compound	symmetry	system	functional	calculated bandgap [eV]
tetragonal LaGe2NbO8	I-4	-	HSE06 hybrid DFT	4.2
trigonal Zr2SSeTe2	P3m1	uniaxial strain ε = -0.8% along [11-20]	HSE06+D3(BJ)	0.0